Computed values

r2SCAN run on LiAg2GaF6 (P21/c) finished: electrons per atom (filled shells, F 2p) = 5.6, band centre from the valence band top (filled shells, F 2p) = -3.64 eV
r2SCAN run on Mn22CoC6 (Fm-3m) finished: electrons per atom (filled shells, Mn 3d) = 5.7, band centre from the Fermi level (filled shells, Mn 3d) = -2.89 eV, electrons per atom (filled shells, Co 3d) = 7.9, band centre from the Fermi level (filled shells, Co 3d) = -2.00 eV, electrons per atom (filled shells, C 2p) = 3.6, band centre from the Fermi level (filled shells, C 2p) = -5.27 eV
r2SCAN run on niobium platinum sulfide (Nb₂Pt₃S₈) (Pbam, no. 55) finished: electrons per atom (filled shells, Pt 5d) = 8.5, band centre from the valence band top (filled shells, Pt 5d) = -3.51 eV, electrons per atom (filled shells, Nb 4d) = 3.9, electrons per atom (filled shells, S 3p) = 4.4, band centre from the valence band top (filled shells, S 3p) = -3.33 eV
r2SCAN run on Pt₆AlSn intermetallic (P4/mmm, no. 123) finished: electrons per atom (filled shells, Pt 5d) = 9.0, band centre from the Fermi level (filled shells, Pt 5d) = -3.50 eV, electrons per atom (filled shells, Al 3p) = 2.1, band centre from the Fermi level (filled shells, Al 3p) = -5.10 eV, electrons per atom (filled shells, Sn 5s) = 1.5, band centre from the Fermi level (filled shells, Sn 5s) = -7.89 eV
r2SCAN+rVV10 run on AuInSe2 (C2) finished: electrons per atom (filled shells, Au 5d) = 9.6, band centre from the valence band top (filled shells, Au 5d) = -2.51 eV, electrons per atom (filled shells, In 5s) = 1.1, band centre from the valence band top (filled shells, In 5s) = -5.49 eV, electrons per atom (filled shells, In 5p) = 1.6, electrons per atom (filled shells, Se 4p) = 4.5
r2SCAN run on LaMgZn₂ intermetallic (Fm3̄m, no. 225) finished: electrons per atom (filled shells, La 5d) = 3.5, band centre from the Fermi level (filled shells, La 5d) = -2.02 eV, electrons per atom (filled shells, La 4f) = 0.2, band centre from the Fermi level (filled shells, La 4f) = -1.06 eV, electrons per atom (filled shells, Zn 3d) = 9.9, band centre from the Fermi level (filled shells, Zn 3d) = -7.43 eV
r2SCAN run on Sc₄Rh₂PtAu intermetallic (R3̄m, no. 166) finished: electrons per atom (filled shells, Sc 3d) = 1.8, band centre from the Fermi level (filled shells, Sc 3d) = -2.71 eV, electrons per atom (filled shells, Rh 4d) = 8.5, band centre from the Fermi level (filled shells, Rh 4d) = -2.60 eV, electrons per atom (filled shells, Pt 5d) = 9.0, band centre from the Fermi level (filled shells, Pt 5d) = -4.09 eV
r2SCAN+rVV10 run on AgSnSeS (P4mm, no. 99) finished: electrons per atom (filled shells, Ag 4d) = 9.8, band centre from the Fermi level (filled shells, Ag 4d) = -3.44 eV, electrons per atom (filled shells, Sn 5s) = 1.6, band centre from the Fermi level (filled shells, Sn 5s) = -6.92 eV, electrons per atom (filled shells, Sn 5p) = 2.0, electrons per atom (filled shells, Se 4p) = 4.5
r2SCAN+rVV10 run on AuBi₂ intermetallic (Pa3̄, no. 205) finished: electrons per atom (filled shells, Au 5d) = 9.6, band centre from the Fermi level (filled shells, Au 5d) = -5.07 eV, electrons per atom (filled shells, Bi 6s) = 1.9, band centre from the Fermi level (filled shells, Bi 6s) = -10.95 eV, electrons per atom (filled shells, Bi 6p) = 3.2, band centre from the Fermi level (filled shells, Bi 6p) = -2.91 eV
r2SCAN run on scandium zinc germanide (Sc₆Zn₅Ge) (Cmmm, no. 65) finished: electrons per atom (filled shells, Sc 3d) = 2.1, band centre from the Fermi level (filled shells, Sc 3d) = -1.69 eV, electrons per atom (filled shells, Zn 3d) = 9.9, band centre from the Fermi level (filled shells, Zn 3d) = -7.33 eV, electrons per atom (filled shells, Ge 4s) = 1.5, band centre from the Fermi level (filled shells, Ge 4s) = -8.96 eV
r2SCAN run on MgPd3Ga (Cmcm) finished: electrons per atom (filled shells, Pd 4d) = 9.4, band centre from the Fermi level (filled shells, Pd 4d) = -3.15 eV, electrons per atom (filled shells, Ga 4s) = 1.2, band centre from the Fermi level (filled shells, Ga 4s) = -7.26 eV, electrons per atom (filled shells, Ga 4p) = 2.4, band centre from the Fermi level (filled shells, Ga 4p) = -3.74 eV
r2SCAN run on V2MnFeIr2Al2 (P-4m2) finished: electrons per atom (filled shells, Ir 5d) = 8.0, band centre from the Fermi level (filled shells, Ir 5d) = -4.12 eV, electrons per atom (filled shells, Al 3p) = 2.5, band centre from the Fermi level (filled shells, Al 3p) = -4.18 eV